First-principles data

Ti5CN4 [Immm], (001) surface, ending in half a plane of TiN over TiN, TiN and TiC by DFT-r2SCAN → work function Φ 2.79 eV
CaRh2P2 [I4/mmm], (001) surface, ending in P over 2 Rh by DFT-r2SCAN → work function Φ 4.80 eV
Cu1 In1 Ni1 Ti1 [F-43m, cubic], (1 1 1) slab, terminated by In over Ni by DFT-r2SCAN → work function Φ 4.08 eV
TbOsGa3 [Pm-3m], (111) surface, ending in 3 Ga over Ga by DFT-r2SCAN → work function Φ 4.38 eV
ordered Sr0.25Ca0.75Al2 [R3m, rhombohedral], (01-12) slab, terminated by SrCa over 2 Al by DFT-r2SCAN → work function Φ 2.59 eV
rock-salt YbS [Fm-3m, cubic], (1 1 1) slab, terminated by Yb over S by DFT-r2SCAN → work function Φ 3.78 eV
Sr3CaRhO6 [R-3c], (02-21) surface, ending in O (out of SrCaO2) over Sr by DFT-r2SCAN → work function Φ 3.17 eV
Ge2 Ho1 Pd2 [I4/mmm, tetragonal], (1 0 1) slab, terminated by Pd over Ge by DFT-r2SCAN → work function Φ 4.81 eV
O1 Pb2 Ti6 [P-3m1, trigonal], (10-11) slab, terminated by a half-occupied layer of Pb over 2 Ti by DFT-r2SCAN → work function Φ 4.11 eV
β-PaH3, (1 0 0) slab, terminated by a half-occupied layer of H over 2 H and Pa3H4 by DFT-r2SCAN → work function Φ 3.37 eV
Y3Mg3PdGa2 [P-62m], (10-10) surface, ending in Ga over Y by DFT-r2SCAN → work function Φ 3.73 eV
Ba1 Cu2 P4 [Fddd, orthorhombic], (0 0 1) slab, terminated by Ba over 2 P by DFT-r2SCAN → work function Φ 2.10 eV
La2 Si2 Y1 [P4/mbm, tetragonal], (0 0 1) slab, terminated by 2 La over YSi2 by DFT-r2SCAN → work function Φ 3.02 eV
Ga1 O5 Sr1 Te1 [C2/c, monoclinic], (0 1 0) slab, terminated by a half-occupied layer of Te over 3 O by DFT-r2SCAN → work function Φ 4.18 eV
ordered HgTe0.8Se0.2 [R3m, rhombohedral], (10-11) slab, terminated by a half-occupied layer of Hg over Te, Hg and Se by r²SCAN+rVV10 → work function Φ 4.18 eV
Cu1 Mg4 O5 [I4/mmm, tetragonal], (1 0 1) slab, terminated by a half-occupied layer of Cu over O by DFT-r2SCAN → work function Φ 4.98 eV
Cr8 Cu3 S16 Sn1 [R3m, rhombohedral], (10-14) slab, terminated by a half-occupied layer of Cr4S8 over CuSn, Cr4S8 and 2 Cu by DFT-r2SCAN → work function Φ 5.53 eV
Ba2Mg17 [R-3m], (10-11) surface, ending in half a plane of Mg over BaMg2 by DFT-r2SCAN → work function Φ 3.19 eV
Ba3Mg7In4 [C2/m], (100) surface, ending in Ba over Mg by DFT-r2SCAN → work function Φ 2.72 eV
γ′-Ni3Al [Pm-3m], (100) surface, ending in NiAl over 2 Ni by DFT-r2SCAN → work function Φ 4.59 eV
CaAu3Al7 [R-3c], (11-23) surface, ending in Al over Ca by DFT-r2SCAN → work function Φ 4.04 eV
Y4PtS2 [Cmcm], (001) surface, ending in half a plane of Y over YPt by DFT-r2SCAN → work function Φ 3.13 eV
Au1 Cu1 Sn1 [I4/mmm, tetragonal], (1 0 1) slab, terminated by a half-occupied layer of Cu over Sn by DFT-r2SCAN → work function Φ 4.40 eV
Ga2 Li3 [R-3m, rhombohedral], (01-12) slab, terminated by Li over Ga by DFT-r2SCAN → work function Φ 3.21 eV